Sr3MgTa2O9 (P-3m1) by r2SCAN+rVV10 -> bulk modulus 160 GPa
Ga4GeSb2Se (I-4) by G0W0 with spin-orbit coupling -> calculated band gap 0.64 eV
CuPt-ordered GaAs0.5P0.5 by derived from AMSET without the carriers' screening of phonons (r2SCAN's bands fitted to HSE06's, with spin-orbit coupling), and from the phonons' Boltzmann equation (r2SCAN+rVV10) -> peak figure of merit with holes at 600 K for the lattice scaled from 300 K 0.081
MoIr3 (P63/mmc) by r²SCAN -> formation energy -0.36 eV/atom
Cd4BeS5 (I-4), (310) surface by r²SCAN -> surface energy 0.63 J/m2
MnCd (Pm-3m), (211) surface by r²SCAN -> work function 4.03 eV
Er2InH2 (I4/mmm) by r²SCAN (remark: without scattering by electrons; metallic, and in good metals electrons carry most of the heat; the lattice part leaves out scattering by electrons, so may be too high) -> lattice thermal conductivity along a at 300 K by the Boltzmann equation in r2SCAN 9.77 W/(m K), lattice thermal conductivity along b at 300 K by the Boltzmann equation in r2SCAN 9.77 W/(m K), lattice thermal conductivity along c at 300 K by the Boltzmann equation in r2SCAN 10.06 W/(m K), mean lattice thermal conductivity with one isotope of each element at 300 K by the Boltzmann equation in r2SCAN 9.97 W/(m K), lattice thermal conductivity in its best direction at 300 K by the Boltzmann equation in r2SCAN 10.06 W/(m K)
ScTiSn (I4/mmm) by r²SCAN -> shear modulus 40 GPa, Young's modulus 104 GPa
TlThVTe5 (Pmma) by r²SCAN -> magnetic moment 0.00 μB/atom
MgHgTe2 (I-42d), temperature: 300 by derived from AMSET without the carriers' screening of phonons (r2SCAN's bands fitted to HSE06's, with spin-orbit coupling), and from the phonons' Boltzmann equation (r2SCAN+rVV10) -> peak figure of merit with holes at 600 K for the lattice scaled from 300 K 0.895
Ti2ZnN(010) surface (Cmcm) by r2SCAN+rVV10 -> work function 4.76 eV
KCuTe (P63/mmc) by perturbation theory (r2SCAN) -> electronic permittivity, as AMSET was given it 6.5